Calculated properties

an Al2CuNi2(11-20) slab (P3m1, #156) (7.9 Å thick) was studied in PBEsol, where its density of states within about 0.2 eV of the Fermi level equals 0.546 states/eV per atom.

The (100) surface of CaFeNiAs2 (I-4m2) (6.0 Å film) was studied in WC (remark: not the ground state), where its density of states within about 0.2 eV of the Fermi level equals 0.741 states/eV per atom, its spin polarisation near the Fermi level equals -24.11 % and its largest spin moment on one atom equals 2.437 μB.

an AlMg3Pt2Y3(10-10) slab (P-62m, #189) (6.4 Å thick) was studied in r2SCAN+SOC (remark: doubtful), where its density of states within about 0.2 eV of the Fermi level equals 0.656 states/eV per atom.

Within TM, an AuMgZn2(1 0 0) slab (I-4m2, #119) (12.2 Å thick) is found to have a density of states within about 0.2 eV of the Fermi level of 0.275 states/eV per atom.

The (110) surface of TiVRuSn (F-43m) (4.4 Å film) was studied in HSE12s, where its density of states within about 0.2 eV of the Fermi level equals 0.310 states/eV per atom, its spin polarisation near the Fermi level equals 25.60 % and its largest spin moment on one atom equals 2.612 μB.

Within WC, a thin film exposing the (010) face of Ag2AlMn2S6 (ca. 10 Å thick, in the ordered crystal's own setting) is found to have a density of states within about 0.2 eV of the Fermi level of 0.480 states/eV per atom, a spin polarisation near the Fermi level of -17.14 % and a largest spin moment on one atom of 3.133 μB.

The (10-11) surface of Au2Ag3 (R-3m) (9.9 Å film) was studied in r2SCAN, where its density of states within about 0.2 eV of the Fermi level equals 0.293 states/eV per atom.

Within HSE06, a Ca3Ir2Zn3(0 0 1) slab (Cmcm, #63) (22.2 Å thick) is found to have a density of states within about 0.2 eV of the Fermi level of 0.246 states/eV per atom.

Within r2SCAN, a thin film exposing the (100) face of Ga2HfY2 (ca. 14 Å thick, in the ordered crystal's own setting) is found to have a density of states within about 0.2 eV of the Fermi level of 0.959 states/eV per atom.

Within LDA, a PdV(1 1 0) slab (P4/mmm, #123) (9.4 Å thick) is found to have a density of states within about 0.2 eV of the Fermi level of 1.254 states/eV per atom.

Within r2SCAN-L, PbPd2Sc (Fm-3m, #225) is found to have a density of states within about 0.2 eV of the Fermi level of 0.500 states/eV per atom and a mean Fermi velocity of 5.371 10⁵ m/s.

A (110) film of HfPd2In (about 10 Å thick, with Sn for the outermost In) was studied in HSE06, where its density of states within about 0.2 eV of the Fermi level equals 0.388 states/eV per atom.

A (101) film of Mg3AuAg2 (about 9 Å thick ({310} on the underlying cubic axes), with Cd for the outermost Ag) was studied in r2SCAN, where its density of states within about 0.2 eV of the Fermi level equals 0.374 states/eV per atom.

The (110) surface of Pt2Au (I4/mmm) (4.0 Å film) was studied in r2SCAN, where its density of states within about 0.2 eV of the Fermi level equals 1.641 states/eV per atom.

Within PBEsol, an iron monoaluminide(1 1 0) slab (Imma, #74) (9.6 Å thick) is found to have a density of states within about 0.2 eV of the Fermi level of 0.787 states/eV per atom, a spin polarisation near the Fermi level of -28.81 % and a largest spin moment on one atom of 2.129 μB.

a CoSnU(10-10) slab (P-62m, #189) (12.0 Å thick) was studied in PBEsol, where its density of states within about 0.2 eV of the Fermi level equals 1.859 states/eV per atom and its spin polarisation near the Fermi level equals 71.77 %.

Within SOGGA, a thin film exposing the (0001) face of Mg2Pd4Sc3 (thickness: approx. 9 Å, indexing: ordered cell, substitution: Hf for outermost Sc) is found to have a density of states within about 0.2 eV of the Fermi level of 0.821 states/eV per atom.

a Fe3Ni2Pt4(1 0 0) slab (C2/m, #12) (15.7 Å thick) was studied in r2SCAN+rVV10, where its density of states within about 0.2 eV of the Fermi level equals 0.688 states/eV per atom and its spin polarisation near the Fermi level equals -57.18 %.

Within rev-vdW-DF2, In2Rh2Sn (P4/mbm, #127) is found to have a density of states within about 0.2 eV of the Fermi level of 0.466 states/eV per atom.

The (110) surface of Sc2NiIn2Sn4 (Cmmm) (12.4 Å film) was studied in LDA, where its density of states within about 0.2 eV of the Fermi level equals 0.511 states/eV per atom.

Within HSE06, an Ag3AlAu4(1 1 0) slab (P4/mmm, #123) (4.2 Å thick) (remark: doubtful) is found to have a density of states within about 0.2 eV of the Fermi level of 0.317 states/eV per atom.

a Fe2MnNi(1 0 0) slab (I4/mmm, #139) (6.9 Å thick) was studied in PBEsol (remark: doubtful), where its density of states within about 0.2 eV of the Fermi level equals 1.138 states/eV per atom, its spin polarisation near the Fermi level equals -30.62 % and its largest spin moment on one atom equals 3.193 μB.

an Al4Ni3Ru(1 1 0) slab (P4/mmm, #123) (10.4 Å thick) was studied in HISS, where its density of states within about 0.2 eV of the Fermi level equals 0.235 states/eV per atom.

Within r2SCAN, an AgPd2Sn4(10-11) slab (R-3m, #166) (7.5 Å thick) is found to have a density of states within about 0.2 eV of the Fermi level of 0.348 states/eV per atom.

a GaIn4Se2Te3(11-20) slab (R-3m, #166) (8.4 Å thick) was studied in r2SCAN, where its density of states within about 0.2 eV of the Fermi level equals 0.261 states/eV per atom.

Within r2SCAN, a LaMg8Sb6(10-11) slab (R-3, #148) (13.3 Å thick) is found to have a density of states within about 0.2 eV of the Fermi level of 0.343 states/eV per atom.

a GeRu2SiY(1 0 0) slab (I4mm, #107) (8.3 Å thick) was studied in optB88-vdW, where its density of states within about 0.2 eV of the Fermi level equals 0.779 states/eV per atom.

Within vdW-DF-cx, a Cu5Rh(1 1 0) slab (P4/mmm, #123) (7.3 Å thick) (remark: doubtful) is found to have a density of states within about 0.2 eV of the Fermi level of 0.847 states/eV per atom.

The (0001) surface of Co2Si3 (P-3m1) (4.6 Å film) was studied in LDA (remark: doubtful: a missing or small moment may come from starting with too little spin, or none), where its density of states within about 0.2 eV of the Fermi level equals 0.695 states/eV per atom.

Within PBEsol, titanium monoselenide (Pnma, #62) is found to have a density of states within about 0.2 eV of the Fermi level of 0.544 states/eV per atom.

Within vdW-DF3-opt2, Fe2ScV (P4/mmm, #123) is found to have a density of states within about 0.2 eV of the Fermi level of 0.611 states/eV per atom, a shear modulus (Hill average) of 82.88 GPa, a Young's modulus (Hill average) of 215.4 GPa, an elastic constant C11 of 351.8 GPa, an elastic constant C12 of 93.26 GPa and an elastic constant C13 of 106.7 GPa.

Within r2SCAN, the (100) surface of Nb3MoCN2 (Immm) (8.7 Å film) is found to have a density of states within about 0.2 eV of the Fermi level of 0.480 states/eV per atom.